Calculated properties

Within B3LYP, niningerite (MgS) (+2% (001) biaxial strain) is found to have a calculated band gap of 4.0 eV. HfRu2NiSi4 (Pm) (-0.5% uniaxial strain along [001]) was studied in PBEsol, where its calculated band gap equals 0.0 eV. Within LDA, Ru$_2$NiAl$_3$ (Pmmm) (uniaxial strain ∥ [100]: +2.25%) is found to have a calculated band gap of 0.0 eV. CuBiAsCl (R3m) was studied in LDA, where its calculated band gap equals 0.5 eV.